Computed values

Zn diffusion within the Σ5 symmetric tilt grain boundary with (310) boundary plane and [001] tilt axis in fcc Cu by RPBE (remark: the same calculation in r2SCAN missed its lab check; may depend on the cell's width) -> migration barrier of the Zn interstitial or interstitialcy (along [1-30]) 0.69 eV
*Ta(CH3)3Cl + *AlH3Cl → *TaH(CH3)3Cl + *AlH2Cl on Al-terminated Al3Ta(110) by RPBE//rev-vdW-DF2 (remark: this method puts whole depositions too far uphill) -> reaction energy (each species adsorbed separately) -0.12 eV
amorphous In-Zn-O with In:Zn = 5:1, In atom (bonded to 6 O; 2.62 Å from the defect) at interstitial H (charge -1; as H on metal; nearest metals In at 1.8 Å, In at 2.6 Å, In at 2.7 Å, In at 3.0 Å and In at 3.1 Å) by r2SCAN (remark: such values missed their lab check, which had only other elements; a learned potential made the glass; usually not the lowest form at this charge) -> quadrupole coupling C_Q of ¹¹⁵In -312 MHz, field-gradient asymmetry η 0.74
aniline adsorbed on bare NiAl(110), non-dissociative adsorption, θ = 1.08 nm⁻² by r²SCAN+rVV10 (remark: this method missed its lab check) -> adsorption energy (negative if bound) -1.10 eV
the reaction CH2N* → HCN* + H* on Ni/Si-terminated NiSi(010) (axes b < a < c) by RPBE//rev-vdW-DF2 (remark: not checked against measurements) -> reaction energy (each species adsorbed separately) 0.02 eV
monoclinic tungsten(VI) oxide (WO3) (P2_1/c), K_i by HSE06 -> distance from the K atom to its nearest neighbour, O (charge +1) 2.46 Å, distance from the K atom to its nearest neighbour, O (charge 0) 2.48 Å
Ba-doped tetragonal (P42/nmc) ZrO2 with Ba on 6.25% of cation sites and compensating vacancies on 3.12% of O sites, Zr30Ba2O62 SQS supercell, one configuration, matched to the polar phase's (001) plane at 0% biaxial strain, own lowest-energy orientation by r²SCAN+rVV10 (remark: not checked against measurements; the tetragonal cell is distorted, and is tetragonal only on average) -> mean optical permittivity 5.02
a-HfO2 with a surface OH coverage of 6.7 per nm², reaction [C6H13S]* + HfCl4 → Cl* + [C6H13S]HfCl3 at a full inhibitor layer of hexanethiol (bound by HexSH + OH* → C6H13S* + H2O; 4.2 per nm²), 1.19 nm² slab cell, gas phase at 10 Pa by transition-state theory on optB88-vdW//r²SCAN+rVV10 (remark: not checked against measurements; from a constrained structure, not a true saddle; in the adsorbed product the ligand only bridges to the surface; one patch of a glass that a learned potential made; other bonds change too; the separated products may be too high; the top may be a constrained point on the way into the layer; with estimated vibrations) -> log10 of the net rate per site in s⁻¹, ignoring competing reactions (150 °C) -1.3, log10 of the net rate per site in s⁻¹, ignoring competing reactions (250 °C) -1.3, log10 of the net rate per site in s⁻¹, ignoring competing reactions (350 °C) -1.2